First-principles data

r2SCAN+rVV10 run on clean α-MoO3(010), ligand transfer O* + MoF6 → O-MoF5* + F*, which hands F to a top Mo atom (originally bonded to 6 O), A = 1.29 nm² per surface cell (remark: the slab may be too thin) finished: d(F–Mo) of the new bond in the product = 1.90 Å, d(Mo–O) of the new bond in the product = 1.86 Å